Calculated properties

We ran r²SCAN+rVV10 on the reaction Cl(g) → Cl(surface) on Cl-adsorbed Au(111) (θ = 4.6 Cl/nm², initially adsorbate-free surface) (lateral cell area of 0.87 nm²) (remark: this method missed its lab check) and found that its ΔEr averaged over coverage from 0 to this value is -2.60 eV.